DFT results

Compound; Case; observed; Method; Computed widest gap near the Fermi level [eV]; Computed gap between filled and empty levels [eV]
ZrTeHI; sheet; -; GAM; 1.532; 1.532
seligmannite (CuPbAsS3); -; band gap = 1.33 eV (295 K); BLYP; 0.849; 0.849